DFT results

When a free-standing (111) slab, 1.23 nm thick, of cobalt disilicide (space group Fm-3m, #225) (12 atomic layers, both faces Si-terminated and cut 0.77 Å above the next Co layer) is calculated with DFT (r2SCAN), the relaxed interlayer spacing (layers 1 and 2 from the top) is 0.652 Å, the relaxed interlayer spacing (layers 2 and 3 from the top) is 0.751 Å and the relaxed interlayer spacing (layers 3 and 4 from the top) is 1.533 Å.
When Sc(CH3)I2 on Al/Sc-terminated Al3Sc(111) is calculated with r2SCAN+rVV10//rev-vdW-DF2 (remark: the same calculation in rev-vdW-DF2 missed its lab check), the formation energy (against Sc(s), CH4(g), HI(g) and H2(g)) is -5.27 eV.
We ran r2SCAN+rVV10 with PBEsol's Born charges and ε∞ on (Al, F) co-doped rutile TiO2 with 1 Al replacing Ti and 1 F replacing O in 8 formula units (lowest arrangement found, (110) film clamped to the lattice of RuO2, space group Cm, the ideal rutile cell's axes a ≤ b, single domain at 0 K and fixed strain) (remark: this method missed its lab check; the cell is polar, so this may be a frozen ferroelectric's response; undoped rutile TiO2 comes out much too soft) and found that its mean static permittivity is 117, its static permittivity normal to the film is 138, its static permittivity along a is 105, its static permittivity along b is 105 and its static permittivity along c is 141.
We ran DFT (r2SCAN) on the point defect Au_i in 4H-silicon carbide (net spin 0 μB at charge +1 and 1 μB at charge 0, in a metastable form at charge +1) (remark: one charge is never the lowest (negative U); from an extrapolated curve; such barriers missed their lab check, and real ones can be far lower) and found that its classical capture barrier from the configuration-coordinate curves (electron capture at charge +1) is 0.08 eV.
We ran r2SCAN+rVV10 on a polar o-phase (Pca21) ZrO2 (010) film with 6 layers of metal ions and vacuum on both sides (polar axis c, with 2 × (O added as a peroxide) on each face per 27 Å² cell) (remark: the same calculation in HSE06 missed its lab check; the k-mesh can miss a band edge) and found that its ionisation energy (from the bulk band edge, mean of both faces) is 9.32 eV.
We ran HSE06-D3(BJ) on r2SCAN+rVV10 geometries on a single helium atom on an unsupported h-BN monolayer missing one nitrogen atom (the relaxed defect's two sides differ, and one is called the upper) (remark: r2SCAN+rVV10 missed its lab check on the few such cases measured) and found that its adsorption energy (in its physisorption well on the upper side, negative if bound) is -0.023 eV.
When a 4-layer stack of InSe in AbbA BccB CbbC AccA stacking (sites lettered from the bottom, anions in capitals) is calculated with rev-vdW-DF2 with spin-orbit coupling (remark: not checked against measurements), the valence band maximum relative to the vacuum above (at 0.15 of the way from Γ to K) is -5.614 eV, the share of the valence band maximum on layer 1 from the bottom is 16 %, the share of the valence band maximum on layer 2 from the bottom is 34 %, the share of the valence band maximum on layer 3 from the bottom is 34 %, the share of the valence band maximum on layer 4 from the bottom is 16 % and the conduction band minimum relative to the vacuum above (at Γ) is -5.024 eV.
We ran optB88-vdW//r2SCAN+rVV10 on the reaction [C2H3O2]* + MoCl5 → Cl* + [C2H3O2]MoCl4* at a full inhibitor layer of acetic acid (bound by AcOH + OH* → C2H3O2* + H2O; 5.7 per nm²) on wz-CoO(0001) with 5.7 bridging OH nm⁻², as a model of the native oxide on cobalt (1.40 nm² cell) (remark: not checked against measurements; from a constrained structure, not a true saddle; its electronic state is in doubt; this method nearly closes the oxide's gap) and found that its transition-state energy (relative to the separated reactants) is -0.15 eV.
When wurtzite AlN with Ca on 4.17% of the cation sites and Si on 4.17% of the cation sites (stress-free, one quasi-random Al44Ca2Si2N48 cell, uniform polarization reversal through the layered hexagonal structure) is calculated with DFT (PBEsol) (remark: the same calculation in r2SCAN+rVV10 missed its lab check; real films switch at far lower fields), the intrinsic coercive field from the path's steepest slope (forward) is 28.7 MV/cm and the intrinsic coercive field from the path's steepest slope (backward) is 29.0 MV/cm.
When bond cleavage in CH3CH2C* yielding CH3CHC* + H* on ε-TaN(10-11) terminated by N atoms is calculated with RPBE//rev-vdW-DF2 (remark: not checked against measurements), the reaction energy (each species adsorbed separately) is -0.40 eV.
When the gas-phase DI channel e⁻ + ClO3F → 2e⁻ + ClO3⁺ + F is calculated with r2SCAN-D4//ωB97X-D3(BJ) (remark: not checked against measurements), the thermochemical threshold energy at 0 K is 13.70 eV.
When the surface reaction NH3(ads) + I(ads) → NH2(ads) + HI(ads) on Si-terminated TiSi(210) (lattice parameters b < c < a) is calculated with harmonic transition-state theory on r2SCAN+rVV10//rev-vdW-DF2 (remark: the same calculation in rev-vdW-DF2 missed its lab check on barriers), the log10 of the backward rate constant in s⁻¹ (300 °C, per site at unit coverages) is 10.7.
When the reaction Hf(NMe2)4 → C8H23HfN4* + H* (by C-H scission; Hf(NMe2)4 = tetrakis(dimethylamido)hafnium) at a full inhibitor layer of p-toluidine (bound by toluidine → C7H8N* + ½ H2; 2.0 per nm²), less one molecule per cell, on clean tungsten (110) surface (1.48 nm² cell) is calculated with r2SCAN+rVV10 (remark: not checked against measurements), the transition-state energy (relative to the separated reactants) is -0.80 eV, the activation barrier (from the adsorbed state) is 0.36 eV, the shift of the transition-state energy by the inhibitor (inhibited less uninhibited surface, each at its best site) is 2.82 eV and the reaction energy (from the separated reactants to the adsorbed products) is -2.25 eV.
When gaseous S(OMe)2 (name: dimethoxosulfur) is calculated with binary-encounter-Bethe (BEB) theory on Hartree-Fock orbitals with an ωB97M-V threshold (remark: not checked against measurements), the peak total electron-impact ionization cross section is 11.6 Å² and the electron energy at the peak of the ionization cross section is 82 eV.
We ran optB88-vdW//rev-vdW-DF2 on the reaction cyclo[CH2CH2CH2CHCH2CH2CHCH]* → cod* + H* on Ir(111) (cod: 1,5-cyclooctadiene) (remark: not checked against measurements) and found that its reaction energy (each species adsorbed separately) is -0.01 eV.
When gaseous TaF4(NCO) (name: tetrafluoro(isocyanato)tantalum) is calculated with ωB97X-D3(BJ), the shortest Ta-F distance (center to ligand) is 1.856 Å, the longest Ta-F distance (center to ligand) is 1.882 Å, the Ta-N distance is 1.945 Å, the smallest F-Ta-F angle is 88 degrees, the largest F-Ta-F angle is 172 degrees and the smallest F-Ta-N angle is 94 degrees.